LaHI2, 2D form
functional: r2SCAN meta-GGA
electron affinity: 3.2 eV